First-principles data

Within r2SCAN+U, Y3CoO6 (space group Cmc21) is found to have a calculated energy band gap of 1.99 eV. rock salt hafnium nitride (space group Fm-3m) was studied in isotropic Eliashberg theory in PBEsol, where its superconducting critical temperature Tc from the isotropic Eliashberg equations equals 7.2 K. Measurements on it find a superconducting temperature of 8.8 K (B1 (NaCl)).